First-principles data

* bare monoclinic-phase HfO2 (001) substrate, Cl atom (bonded to Ta, and to Hf of the surface; Cl-Ta 2.40 Å, Cl-surface Hf 2.85 Å) of intact adsorbed TaCl5, at a coverage of 0.95/nm²: PBEsol ΔSCF on r2SCAN+rVV10 geometries (remark: not checked against measurements; the surface is metastable, as it has a lower form; at best metastable, as a reacted form is lower) Cl 2p3/2 core-level shift vs. the mean of the 5 Cl atoms bonded to Ta in gas-phase TaCl5 -1.18 eV
* gas-phase protolysis YCp3 + HCl → YCp2Cl + CpH: PBE0-D3(BJ)//ωB97X-D3(BJ) (remark: the same calculation in ωB97M-V missed its lab check on transition metals' reaction enthalpies) ΔrH(298 K) -49.6 kJ/mol
* adsorbate-free Al (111) facet, C atom (bonded to 3 H and N; one of 8 alike) of intact adsorbed Zr(NMe2)4, at a coverage of 0.91/nm²: RPBE ΔSCF on r2SCAN+rVV10 geometries (remark: its lab check passed, but had no case like this) EB(C 1s) (EF = 0, calibrated to one experimental line) 285.77 eV
* In-Ga-O in the amorphous phase (In:Ga at. ratio 3:1), O atom (bonded to 3 In; 3.77 Å from the defect) at an O vacancy holding one H (charge -1; as H on metal; the missing O was bonded to 3 In and 1 Ga; nearest metals In at 2.1 Å, In at 2.2 Å, Ga at 2.5 Å, In at 2.7 Å and In at 3.6 Å): r²SCAN (remark: not checked against measurements; a learned potential made the glass; it may ionize in a larger cell; metals trap two of the electrons, and in HSE06 such forms are almost never as stable as charge +1; without the cell's charged background, about 0.2 eV higher per unit of positive charge; with the core hole its sign may differ) O 1s XPS binding energy shift (initial-state approximation) referenced to the mean of all O sites in the defect-free film -0.11 eV, ΔEB(O 1s, initial state) with respect to the same site in the defect-free cell -0.01 eV
* β-trisilicon tetranitride, Ga dopant on a Si site, uncharged, spin moment 1 μB per defect, 1e20 defects per cm³, 300 K, single-mode relaxation time approximation: r2SCAN + T-matrix and Boltzmann transport (remark: this method missed its lab check; leaves out scattering by the defect's spin or reorientation; may not be converged in the phonon mesh; this method makes the pure crystal's conductivity far too high; sensitive to a small gap between the defect's levels) phonon frequency at 50% thermal conductivity accumulation 2.7 THz, phonon mean free path at 50% cumulative thermal conductivity 480 nm
* bare GaAs (110) substrate, surface Ga atom (bonded to 3 As, and to Si of the adsorbate; 0.2 Å below the adsorbate-free surface's top heavy atom) beside the adsorbed product of the step Si2Cl6 → SiCl3* + SiCl3* (SiCl3 = trichlorosilyl), at a coverage of 0.74/nm²: r2SCAN+rVV10 (remark: the product may have lower forms) Ga-As bond length (min) 2.44 Å, longest Ga–As bond length 2.58 Å, r(Ga_surf–Si_ads) 2.43 Å
* bare Ir(111), reaction Mo(CO)6 → Mo(CO)5* + CO* (dissociative adsorption), 1.02 nm² cell: r2SCAN+rVV10 (remark: not checked against measurements; other bonds change too) overall reaction energy, from the separated reactants to the product -4.42 eV
* a-InGaZnO4 terminated by OH at an areal density of 6.9 nm⁻², band of the antisymmetric deformation of CH3 bonded to Sn (6 modes per cell) at the reacting site before the step O-SnMe3* + H2O → O-SnMe2(OH)* + CH4 (earlier: SnMe4 binds at O-H and loses Me as CH4), simulation cell of 1.2 nm²: r2SCAN+rVV10 (remark: such values missed their lab check in r2SCAN+rVV10; one small patch, and a learned potential made the glass) harmonic freq. (intensity-weighted avg.) 1439 cm⁻¹, harmonic freq. (deuterated, H → D) 1040 cm⁻¹
* HfZrO4 [Pc], vacancy of O next to interstitial H, on the O site with 1 Hf + 2 Zr neighbours at a mean 2.11 Å, net spin 1 μB at charge -2 and 0 μB at charge -3: r²SCAN (remark: one charge would lose its carrier to a band; from an extrapolated curve; such barriers missed their lab check, and real ones can be far lower) Marcus-theory energy barrier to electron capture, initial charge -2 0.29 eV
* amorphous phase of In-Ga-Zn-O with 1:3:6 cation stoichiometry, Zn atom (with a share of the trapped electrons; neighbours O at 1.97, 2.03 and 2.12 Å; nearest metal Zn at 2.53 Å; 1.76 Å from the defect) at an O vacancy holding one H (charge -1; as H on metal; the missing O was bonded to 1 In, 1 Ga and 2 Zn; nearest metals Zn at 1.6 Å, Zn at 1.8 Å, Ga at 2.2 Å, In at 2.3 Å and Zn at 2.6 Å): r2SCAN ΔSCF (remark: not checked against measurements; a learned potential made the glass; it may ionize in a larger cell; metals trap two of the electrons, and in HSE06 such forms are almost never as stable as charge +1; without the cell's charged background, about 0.2 eV higher per unit of positive charge) Zn 2p XPS binding energy shift vs. the mean over Zn atoms in the defect-free film -0.29 eV
* Mo at the Ir(111)/TiN(111) coincidence interface with N-terminated TiN, 1.02 nm² of interface per solute atom, surface cell ratio 16:13, relative rotation 13.9°, residual TiN strain 0.8% / 0.8%: RPBE (remark: not checked against measurements; an idealized interface, with no sites tried inside the TiN) segregation energy at the preferred site with respect to the substitutional position in bulk Ir (negative = exothermic) -0.47 eV
* a single Cr adatom on Ag(111): r2SCAN+rVV10 adatom–Ag bond length (shortest) at the most stable site 2.73 Å, adsorption height at the most stable site, measured from the clean surface's topmost atom 2.10 Å, atoms-in-molecules (AIM) charge at the lowest-energy site 0.48 e, adatom local spin magnetic moment, magnitude, by Hirshfeld analysis at the energetically most favorable site 4.80 μB, energy cost of moving from the fcc to the hcp hollow 0.007 eV
* gaseous SbH2(SMe), name: dihydrido(methanethiolato)antimony: binary-encounter-Bethe (BEB) theory on G0W0 levels//ωB97X-D3(BJ) (remark: not checked against measurements) electron energy at the ionization cross section maximum 58 eV
* the gas-phase dissociation Hf(NMe2)3(SMe)⁺ → Hf(NMe2)2(SMe) + NMe2⁺ (rearranged): ωB97M-V//ωB97X-D3(BJ) (remark: not checked against measurements) 0 K dissociation energy 2.74 eV
* gaseous BMe3(PH3), name: trimethyl(phosphine)boron: binary-encounter-Bethe (BEB) theory on G0W0 levels//ωB97X-D3(BJ) (remark: this method missed its lab check) total electron-impact ionization cross section at the peak 17.6 Å²
* Ge dangling bond with three Ge back-bonds in the near-interface region of Ge(001) covered by Al2O3, 0.7 Å into the Ge from interface 1, the upper (001) face of Ge against Al2O3, total charge 0, reaction: Ge• + NH3 → Ge-NH2 + H: RPBE (remark: one path at one site in one model; the bonds that change differ from those named; the released atom ends up bonded, not free; a carrier stays in the bands, so the reacting atoms have another charge; not checked against measurements) Ea (forward) 1.17 eV, energy of the transition state relative to the final state 1.65 eV, energy difference between final and initial states, E_f − Ei -0.48 eV